Simulation summary

Calculations on (CH3)3CNH2(ads) → CH3C(CH2)(CH3)NH2(ads) + H(ads) on Ru(0001) at a Cl precoverage of 5.9 nm⁻² (supercell area of 1.02 nm²) with harmonic transition-state theory on RPBE//rev-vdW-DF2 (remark: any barrier to entering the layer is left out; may be too fast, as any rise to the separated fragments isn't counted) yield a decadic logarithm of the reactive sticking coefficient at 300 °C in the absence of blocking by the layer of -16.8.

With harmonic transition-state theory on rev-vdW-DF2, we obtain for the reaction IrCp(CO)2* → Ir(CO)2* + (Cp)* on Ir(111) precovered with 1.9 (Cp) per nm² (supercell area of 1.61 nm²) (remark: this method missed its lab check on clean surfaces' barriers; the layer has a lower arrangement that the search missed; may be too fast, as any rise to the separated fragments isn't counted) a decadic logarithm of the reactive sticking coefficient at 300 °C in the absence of blocking by the layer of 0.0.

With harmonic transition-state theory on RPBE//rev-vdW-DF2, we obtain for the reaction Rh(Me-amd)(CO)2* → Rh(Me-amd)(CO)* + CO* on Rh(111) precovered with 15.9 Zn per nm² (1.57 nm² cell, Me-amd: N,N'-dimethylacetamidinate) (remark: the barrier may be too high, as the path starts above the reactants' lowest state; may be too fast, as any rise to the separated fragments isn't counted) a log10 of the reaction probability per incident gas molecule at 300 °C of -18.9.

Calculations on the reaction SiH3N(CH3)2* → N(CH3)2* + SiH3* on Si-terminated MnP-type RhSi(011) (axes b < a < c) precovered with 3.8 CH2CHCH2 per nm² (supercell area of 1.58 nm²) with harmonic transition-state theory on r²SCAN+rVV10//rev-vdW-DF2 (remark: the same calculation in rev-vdW-DF2 missed its lab check on clean surfaces' barriers; the layer has a lower arrangement that the search missed; the layer rearranges into a higher form than its reference, and a lower one may exist; any barrier to entering the layer is left out; only an estimate, as no saddle converged; may be too fast, as any rise to the separated fragments isn't counted) yield a decadic logarithm of the reactive sticking coefficient at 300 °C in the absence of blocking by the layer of -0.5.

With harmonic transition-state theory on RPBE//rev-vdW-DF2, we obtain for cleavage of Si3H8* into SiH3SiHSiH3* + H* on a TaSi2(10-12) slab terminated by Si and pre-covered by 7.9 CH3 per nm² (supercell area of 1.53 nm²) (remark: the layer has a lower arrangement that the search missed; the saddle has no imaginary mode on a rigid slab; the surface itself rearranges; counts from the reactant's rearranged layer; the top may be too high, as its layer is in a higher form than the reactant's; any barrier to entering the layer is left out; the saddle is mainly another motion than the bond's breaking; further bonds break past the saddle) a decadic logarithm of the reactive sticking coefficient at 300 °C in the absence of blocking by the layer of -36.2.

With harmonic transition-state theory on optB88-vdW//rev-vdW-DF2, we obtain for the reaction Mo((CH3)3CN)2(N(CH3)2)2* → Mo((CH3)3CN)2(CH3NCH2)(N(CH3)2)* + H* on Si-terminated tetragonal MoSi2(112) precovered with 19.4 Mo per nm² (supercell area of 1.65 nm²) (remark: the same calculation in rev-vdW-DF2 missed its lab check on clean surfaces' barriers; only an estimate, as no saddle converged; may be too fast, as any rise to the separated fragments isn't counted) a log10 of the reaction probability per incident gas molecule at 300 °C of 0.0.

With harmonic transition-state theory on RPBE//rev-vdW-DF2, we obtain for H transfer from adsorbed SiH4 to the surface, leaving adsorbed SiH3, on Si-terminated C54-TiSi2(111) already bearing 10.3 CH3 per square nanometer (supercell area of 1.36 nm²) (remark: the layer has a lower arrangement that the search missed; the surface itself rearranges; may include a further rebuilding of the surface) a decadic logarithm of the reactive sticking coefficient at 300 °C in the absence of blocking by the layer of -16.2.

With harmonic transition-state theory on optB88-vdW//rev-vdW-DF2, we obtain for (CH3)2NNH2(ads) → CH3N(CH2)NH2(ads) + H(ads) on Mo(110) at an O precoverage of 10.7 nm⁻² (supercell area of 1.12 nm²) (remark: the same calculation in rev-vdW-DF2 missed its lab check on clean surfaces' barriers; the layer has a lower arrangement that the search missed; the barrier may be too high, as the path starts above the reactants' lowest state; the layer rearranges into a higher form than its reference, and a lower one may exist; any barrier to entering the layer is left out; may be too fast, as any rise to the separated fragments isn't counted) a decadic logarithm of the reactive sticking coefficient at 300 °C in the absence of blocking by the layer of -2.3.